DFT results

| Compound | Case | Functional | Remark | Initial-state Ga 1s core-level shift (CLS) from the mean Ga binding energy in the defect-free film [eV] | Ga 1s binding energy shift in the initial-state approximation, relative to the same atom without the defect [eV] |
|---|---|---|---|---|---|
| amorphous 3:1:2 indium-gallium-zinc oxide | Ga atom (bonded to 4 O; 3.75 Å from the defect) at two interstitial H from a split H2 (charge 0; as one H on metal and a hydroxyl; the metals nearest to either H are Zn at 1.6 Å, Zn at 1.9 Å, Ga at 2.3 Å, Zn at 2.5 Å and In at 2.7 Å) | r²SCAN | not checked against measurements; a learned potential made the glass; includes a lasting rearrangement of the glass; with the core hole its sign may differ | -0.12 | 0.08 |
| amorphous Ga-Zn mixed oxide with a molar Ga-to-Zn ratio of 5:1 | Ga atom (bonded to 4 O; 3.00 Å from the defect) at an O vacancy (charge +2; the missing O was bonded to 3 Ga; nearest metals Ga at 2.3 Å, Ga at 2.3 Å, Ga at 2.9 Å, Ga at 3.0 Å and Zn at 3.3 Å) | r²SCAN | not checked against measurements; a learned potential made the glass; includes a lasting rearrangement of the glass; without the cell's charged background, about 0.2 eV higher per unit of positive charge; with the core hole its sign may differ | 0.10 | -0.15 |
| amorphous 2:1:3 indium-gallium-zinc oxide | Ga atom (bonded to 5 O; to 4 O without the defect; 2.87 Å from the defect) at interstitial H (charge +1; as a hydroxyl; nearest metals Zn at 2.6 Å, Ga at 2.8 Å, In at 2.8 Å, In at 2.8 Å and Ga at 2.9 Å) | r²SCAN | not checked against measurements; a learned potential made the glass; includes a lasting rearrangement of the glass; without the cell's charged background, about 0.2 eV higher per unit of positive charge; with the core hole its sign may differ | -0.05 | 0.06 |
| amorphous 1:1:2 indium-gallium-zinc oxide | Ga atom (bonded to 4 O; 3.28 Å from the defect) at an O vacancy (charge +2; the missing O was bonded to 1 Ga and 2 Zn; nearest metals Zn at 2.4 Å, Zn at 2.5 Å, Ga at 3.0 Å, Zn at 3.1 Å and Ga at 3.3 Å) | r²SCAN | not checked against measurements; a learned potential made the glass; without the cell's charged background, about 0.2 eV higher per unit of positive charge; with the core hole its sign may differ | -0.14 | -0.14 |
| amorphous In-Ga mixed oxide with a molar In-to-Ga ratio of 1:2 | Ga atom (bonded to 4 O; 3.38 Å from the defect) at an O vacancy (charge 0; the missing O was bonded to 1 In and 2 Ga; nearest metals Ga at 1.7 Å, In at 1.8 Å, Ga at 2.4 Å, Ga at 3.4 Å and Ga at 3.4 Å) | r²SCAN | not checked against measurements; a learned potential made the glass; it may ionize in a larger cell; with the core hole its sign may differ | -0.32 | -0.16 |
| Ga2O3 in the amorphous phase | Ga atom (bonded to 4 O; 2.53 Å from the defect) at interstitial H (charge -1; as a hydroxyl; nearest metals Ga at 2.5 Å, Ga at 2.5 Å, Ga at 2.7 Å, Ga at 3.2 Å and Ga at 3.2 Å) | r²SCAN | not checked against measurements; a learned potential made the glass; metals trap two of the electrons; without the cell's charged background, about 0.2 eV higher per unit of positive charge; with the core hole its sign may differ | -0.05 | 0.05 |
| amorphous Ga-Zn mixed oxide with a molar Ga-to-Zn ratio of 1:2 | Ga atom (bonded to 4 O; 3.93 Å from the defect) at an O vacancy (charge +2; the missing O was bonded to 1 Ga and 2 Zn; nearest metals Zn at 2.0 Å, Ga at 2.0 Å, Zn at 2.2 Å, Ga at 3.2 Å and Zn at 3.2 Å) | r²SCAN | not checked against measurements; a learned potential made the glass; includes a lasting rearrangement of the glass; without the cell's charged background, about 0.2 eV higher per unit of positive charge; with the core hole its sign may differ | 0.25 | 0.02 |
| amorphous 2:3:1 indium-gallium-zinc oxide | Ga atom (bonded to 4 O; 3.54 Å from the defect) at an O vacancy (charge +2; the missing O was bonded to 2 Ga and 1 Zn; nearest metals Ga at 2.0 Å, Zn at 2.1 Å, Zn at 2.7 Å, Ga at 3.2 Å and Ga at 3.2 Å) | r²SCAN | not checked against measurements; a learned potential made the glass; includes a lasting rearrangement of the glass; without the cell's charged background, about 0.2 eV higher per unit of positive charge; with the core hole its sign may differ | 0.41 | -0.12 |
| amorphous In-Ga mixed oxide with a molar In-to-Ga ratio of 2:1 | Ga atom (bonded to 5 O; 3.92 Å from the defect) at an O vacancy holding one H (charge -1; as H on metal; the missing O was bonded to 1 In and 2 Ga; nearest metals In at 1.7 Å, Ga at 1.9 Å, Ga at 2.4 Å, In at 3.2 Å and Ga at 3.4 Å) | r²SCAN | not checked against measurements; a learned potential made the glass; it may ionize in a larger cell; metals trap two of the electrons, and in HSE06 such forms are almost never as stable as charge +1; without the cell's charged background, about 0.2 eV higher per unit of positive charge; with the core hole its sign may differ | -0.06 | -0.21 |
| amorphous In-Ga oxide (In:Ga = 1:5) | Ga atom (neighbours O at 1.89, 1.90 and 1.92 Å; H at 1.54 Å; nearest metal Ga at 3.10 Å; 1.54 Å from the defect) at interstitial H (charge -1; as H on metal; nearest metals Ga at 1.5 Å, In at 2.5 Å, Ga at 2.8 Å, Ga at 2.9 Å and Ga at 3.2 Å) | r²SCAN | not checked against measurements; a learned potential made the glass; usually not the lowest form at this charge; without the cell's charged background, about 0.2 eV higher per unit of positive charge; with the core hole its sign may differ | 0.03 | -0.07 |
| amorphous 1:4:1 indium-gallium-zinc oxide | Ga atom (bonded to 4 O; 3.62 Å from the defect) at an O vacancy (charge +2; the missing O was bonded to 2 Ga and 1 Zn; nearest metals Ga at 2.3 Å, Zn at 2.4 Å, Ga at 2.6 Å, Ga at 3.5 Å and Ga at 3.6 Å) | r²SCAN | not checked against measurements; a learned potential made the glass; without the cell's charged background, about 0.2 eV higher per unit of positive charge; with the core hole its sign may differ | 0.37 | 0.12 |
| amorphous In-Ga-Zn oxide (In:Ga:Zn = 1:2:1) | Ga atom (bonded to 4 O; 3.28 Å from the defect) at interstitial H (charge -1; as a hydroxyl; nearest metals In at 2.7 Å, In at 2.9 Å, Ga at 3.1 Å, Ga at 3.2 Å and In at 3.2 Å) | r²SCAN | not checked against measurements; a learned potential made the glass; metals trap two of the electrons, and in HSE06 such forms are almost never as stable as charge +1; includes a lasting rearrangement of the glass; without the cell's charged background, about 0.2 eV higher per unit of positive charge; with the core hole its sign may differ | 0.14 | -0.14 |
| amorphous 1:3:6 indium-gallium-zinc oxide | Ga atom (bonded to 4 O; 2.89 Å from the defect) at interstitial H (charge -1; as H on metal; nearest metals Zn at 1.6 Å, Zn at 1.7 Å, Zn at 2.8 Å, Zn at 2.8 Å and Ga at 2.9 Å) | r²SCAN | not checked against measurements; a learned potential made the glass; usually not the lowest form at this charge; includes a lasting rearrangement of the glass; without the cell's charged background, about 0.2 eV higher per unit of positive charge; with the core hole its sign may differ | -0.25 | -0.05 |
| low-density amorphous InGaZnO4 (5.53 g/cm³) | Ga atom (bonded to 5 O; 3.94 Å from the defect) at an O vacancy with one H 2.2 Å away (charge -1; as H on metal; the missing O was bonded to 2 In and 1 Ga; the metals nearest to the vacant site are In at 1.4 Å, In at 1.9 Å, Ga at 2.9 Å, Zn at 3.0 Å and Ga at 3.1 Å) | r²SCAN | not checked against measurements; a learned potential made the glass; it may ionize in a larger cell; metals trap two of the electrons, and in HSE06 such forms are almost never as stable as charge +1; without the cell's charged background, about 0.2 eV higher per unit of positive charge; with the core hole its sign may differ | -0.33 | -0.12 |
| amorphous Ga-Zn mixed oxide with a molar Ga-to-Zn ratio of 1:1 | Ga atom (bonded to 4 O; 3.40 Å from the defect) at interstitial H (charge -1; as H on metal; nearest metals Ga at 1.6 Å, Zn at 2.1 Å, Ga at 2.9 Å, Zn at 3.0 Å and Zn at 3.3 Å) | r²SCAN | not checked against measurements; a learned potential made the glass; usually not the lowest form at this charge; without the cell's charged background, about 0.2 eV higher per unit of positive charge; with the core hole its sign may differ | 0.28 | 0.07 |
| amorphous In-Ga mixed oxide with a molar In-to-Ga ratio of 3:1 | Ga atom (bonded to 4 O; 3.42 Å from the defect) at an O vacancy holding two H (charge +2; as one H on metal and a hydroxyl; the missing O was bonded to 2 In and 2 Ga; nearest metals Ga at 1.8 Å, In at 2.4 Å, Ga at 2.4 Å, In at 2.4 Å and Ga at 3.4 Å) | r²SCAN | not checked against measurements; a learned potential made the glass; without the cell's charged background, about 0.2 eV higher per unit of positive charge; with the core hole its sign may differ | 0.22 | -0.05 |